Formula, Symmetry, Theory, Result
Pd2Ru5, R-3m, r²SCAN, density ρ 12.24 g/cc; energy relative to the most stable decomposition products 48 meV per atom; cohesive energy Ec 5.62 eV/atom; density of states at the Fermi level 0.83 per eV per atom
TmMg2, I4/mmm, r²SCAN, density ρ 4.80 g/cc; density of states at the Fermi level 0.661 per eV per atom
Cd26CuSe26I, F-43m, HSEsol, density ρ 5.69 g/cc; energy relative to the most stable decomposition products 12 meV per atom
Tc3ReO, P-3m1, r²SCAN, density ρ 12.17 g/cc; energy relative to the most stable decomposition products 19 meV per atom; density of states at the Fermi level 0.60 per eV per atom